Simulation summary

We ran r2SCAN on YMnGe in Pnma and found that its mean Bader basin volume (Y) is 16.3 Å³, its mean Bader basin volume (Mn) is 16.9 Å³ and its mean Bader basin volume (Ge) is 26.8 Å³.